[r2SCAN meta-GGA] Ag2IrWO6 (Cmmm): density = 9.17 g cm⁻³, energy relative to competing phases = 135 meV atom⁻¹, energy of cohesion = 4.92 eV per atom, electronic density of states at the Fermi level N(EF) = 0.15 per eV per atom
[r2SCAN meta-GGA] tetragonal Be7 Cu20 O40 Zn3 (I-4m2, tetragonal): density = 5.64 g cm⁻³, energy relative to competing phases = 90 meV atom⁻¹, energy of cohesion = 4.28 eV per atom
[r²SCAN+U] monoclinic Fe1 O1 (C2/c, monoclinic): density = 5.67 g cm⁻³, energy relative to competing phases = 93 meV atom⁻¹; vs measured: Fe1 O1 (cubic, Fm-3m): density = 6 g/cm³ (298 K)
[r²SCAN+rVV10] monoclinic O5 Ru1 W1 (P21/c, monoclinic): density = 7.92 g cm⁻³, energy of cohesion = 5.94 eV per atom
[r²SCAN+rVV10] tetragonal Te2 Y1 (P4/nmm, tetragonal): density = 6.59 g cm⁻³, energy of cohesion = 4.49 eV per atom, electronic density of states at the Fermi level N(EF) = 0.163 per eV per atom
[r²SCAN+U] triclinic Mo19 O49 (P1, triclinic): density = 3.59 g cm⁻³, energy relative to competing phases = 41 meV atom⁻¹
[r2SCAN meta-GGA] orthorhombic Ir1 P1 Sb1 (P21212, orthorhombic): density = 10.22 g cm⁻³, energy relative to competing phases = 62 meV atom⁻¹, energy of cohesion = 4.92 eV per atom
[r²SCAN+rVV10] tetragonal Cu6 Ga3 P10 (P-4m2, tetragonal), non-spin-polarized: density = 4.78 g cm⁻³, energy of cohesion = 3.76 eV per atom, electronic density of states at the Fermi level N(EF) = 0.239 per eV per atom
[r²SCAN+U] orthorhombic Cu1 Lu1 O3 (Pnma, orthorhombic): density = 9.09 g cm⁻³
[LAK] monoclinic Al1 P3 Si1 Zn1 (Cm, monoclinic): density = 2.95 g cm⁻³, energy relative to competing phases = 45 meV atom⁻¹
[r²SCAN+rVV10] monoclinic Fe1 Se1 (P2/c, monoclinic): density = 5.24 g cm⁻³, energy of cohesion = 4.16 eV per atom, electronic density of states at the Fermi level N(EF) = 0.111 per eV per atom; vs measured: Fe1 Se1 (P4/nmm): density = 6.7 g/cm³ (300 K), cohesive energy = 707 kJ/mol (heats of formation)
[HSE06 hybrid DFT] Ba2NiSeO6 (P63mc): density = 6.39 g cm⁻³, energy relative to competing phases = 50 meV atom⁻¹
[r2SCAN meta-GGA] monoclinic B6 Be1 Fe5 Mo6 (P21/m, monoclinic): density = 8.31 g cm⁻³, energy relative to competing phases = 57 meV atom⁻¹, energy of cohesion = 5.79 eV per atom, electronic density of states at the Fermi level N(EF) = 0.49 per eV per atom
[r2SCAN meta-GGA] hexagonal Al2 Mg1 O6 Ti1 (P63mc, hexagonal): density = 3.72 g cm⁻³, energy relative to competing phases = 3 meV atom⁻¹, energy of cohesion = 6.33 eV per atom
[r2SCAN meta-GGA] triclinic Au1 Fe1 S4 Sr2 (P-1, triclinic): density = 4.25 g cm⁻³, energy relative to competing phases = 62 meV atom⁻¹, energy of cohesion = 4.31 eV per atom
[r²SCAN+rVV10] monoclinic Al2 K1 O6 Sb1 (Cm, monoclinic): density = 4.45 g cm⁻³, energy relative to competing phases = 9 meV atom⁻¹, energy of cohesion = 5.43 eV per atom